Computed values

Carbon replacing oxygen next to hafnium replacing zirconium (CO–HfZr) in monoclinic zirconia (charge +3, spin 1/2, on the O site with 3 Zr at a mean 2.09 Å, about C1 symmetry, nucleus: Zr with 7 O at 2.09 to 2.23 Å, 2.92 Å from the atom with the most spin) was studied in DD-PBE0 on HSE06 geometries (remark: the isotropic part lacks core polarization), where its Zr-91 spin-dipolar hyperfine constant A_dip (A∥ = A_iso + 2A_dip) equals -1.88 MHz.
Within PBEsol on HSE06 geometries, rhodium replacing hafnium (RhHf) in HfZrO4 (HZO) (Pc) (polar orthorhombic phase, Hf and Zr in alternate (001) planes, charge +1, spin 1, about C1 symmetry, nucleus: Zr with 7 O at 2.06 to 2.28 Å, 3.64 Å from the atom with the most spin) (remark: hardly checked against measurements for such a metal; the isotropic part lacks core polarization) is found to have a Zr-91 spin-dipolar hyperfine constant A_dip (A∥ = A_iso + 2A_dip) of -1.20 MHz.
Within HSE, aluminum replacing silicon (AlSi) in zircon-type ZrSiO4 (charge 0, spin 1/2, about Cs symmetry, nucleus: Zr with 8 O at 2.07 to 2.30 Å, 2.22 Å from the atom with the most spin) (remark: a lower, rearranged state exists; the isotropic part lacks core polarization) is found to have a Zr-91 spin-dipolar hyperfine constant A_dip (A∥ = A_iso + 2A_dip) of 0.61 MHz.
Nitrogen replacing oxygen next to zirconium replacing aluminum (NO–ZrAl) in α-alumina (R-3c) (charge +1, spin 1/2, about C1 symmetry, nucleus: Zr with 5 O at 1.97 to 2.17 Å and 1 N at 2.18 Å, part of the defect, 2.18 Å from the atom with the most spin) was studied in DD-PBE0 on HSE06 geometries (remark: the isotropic part lacks core polarization), where its Zr-91 spin-dipolar hyperfine constant A_dip (A∥ = A_iso + 2A_dip) equals -11.2 MHz.